Simulation summary

Compound & Space group & Functional & Energy loss at the strongest EEL peak by time-dependent density functional theory [eV] \\
\hline
Mo₄Rh₃B₄ & Fmmm, no. 69 & time-dependent LDA & 25.8 \\
AcCl₃ & P6₃/m, no. 176 & time-dependent LDA & 24.7 \\